Simulation summary

When the gas-phase electron–HfH₂ collision process yielding the HfH⁺ fragment ion, a neutral H atom and 2 free electrons is calculated with ωB97M-V//ωB97X-D3(BJ) (remark: not checked against measurements; spin-contaminated), the thermochemical onset at 0 K is 9.66 eV.
We ran B2GP-PLYP-D3(BJ)//ωB97X-D3(BJ) on the gas-phase dissociative electron attachment e⁻ + MoO2Cl2(py) → MoO2Cl2⁻ + pyridine (py: pyridine) (remark: not checked against measurements) and found that its thermochemical onset at 0 K is -1.49 eV.